Calculated properties

compound	symmetry	case	method	remark	result
TiV₃O₆	R3m	neutral interstitial carbon atom, periodic cell with 30 atoms	MGGAC	-	DOS within ~0.4 eV of E_F 0.297 states/eV per atom; spin polarization near E_F 57.36 %; net spin magnetic moment per cell 6.985 μ_B; maximum site-projected spin moment 1.962 μ_B
ScHfPd6	P4/mmm	Ni substituting for Pd (next to 4 Hf and 8 Pd), 1 in 24	SG4	doubtful: the average over energy may be far from the value at the Fermi level itself, and can even change the other way	DOS within ~0.4 eV of E_F 0.437 states/eV per atom
ZrPdGe	P2₁/m	neutral palladium on the zirconium site (next to 5 Ge, 6 Pd and 4 Zr), periodic cell with 36 atoms	GGA-PBEsol	-	DOS within ~0.4 eV of E_F 0.395 states/eV per atom
Ti4Co7Ge6	Im-3m	Ni substituting for Ti, 25% Ni	r2SCAN-L	-	DOS within ~0.4 eV of E_F 0.613 states/eV per atom
rubidium hexachlorotechnetate	Fm3̄m	selenium substitutional on chlorine, 1 of 24 replaced	GGA-PBEsol	-	DOS within ~0.4 eV of E_F 0.745 states/eV per atom
LaPtBN	P4/nmm	yttrium substitutional on lanthanum, 1 of 8 replaced	r²SCAN	-	DOS within ~0.4 eV of E_F 0.277 states/eV per atom
BaCa₂Mg	C2/m	yttrium substitutional on barium, 1 of 8 replaced	GGA-PBEsol	-	DOS within ~0.4 eV of E_F 1.133 states/eV per atom
MgSc₅	P6̄m2	-	r²SCAN	-	DOS within ~0.4 eV of E_F 1.581 states/eV per atom